DFT results

* rubidium nickel tribromide [#194], (10-10) surface, 6.3 Å film: r²SCAN+rVV10 (remark: not the ground state) CBM depth below vacuum 3.64 eV
* red lead [#55], (100) surface, 17.0 Å film: vdW-DF3-opt1 CBM depth below vacuum 4.88 eV
* K2TlVSe4 [#121], (100) surface, 7.8 Å film: HSE12 CBM depth below vacuum 3.49 eV
* BaMgH4 [#63], (110) surface, 11.8 Å film: HISS CBM depth below vacuum 0.75 eV
* Ca3TaN3 [Cmcm], (001) surface, 12.7 Å film: DFT-PBEsol CBM depth below vacuum 2.83 eV
* FrInO2 [I-42d], (110) surface, 20.2 Å film: DFT-PBEsol CBM depth below vacuum 3.28 eV
* Zr2TiS4Se2 [#8], ultrathin sheet, 1 layer: r²SCAN+D3(BJ) (remark: doubtful) CBM depth below vacuum 5.44 eV
* MgZn2WN4 [I-42m], (100) surface, 9.4 Å film: DFT-PBEsol CBM depth below vacuum 5.39 eV
* FrTl2Cl3 [#139], (100) surface, 7.0 Å film: DFT-r2SCAN CBM depth below vacuum 2.43 eV
* CdCo2F6 [#162], (10-10) surface, 4.5 Å film: DFT-HSE06 CBM depth below vacuum 3.09 eV
* Ca2MnBr6, neutral Br vacancy (next to 3 Ca) in a sheet, 27-atom cell: DFT-r2SCAN (remark: doubtful) CBM depth below vacuum 3.12 eV
* gold(I) iodide [#12], ultrathin sheet, 2 layers: DFT (LDA) CBM depth below vacuum 3.26 eV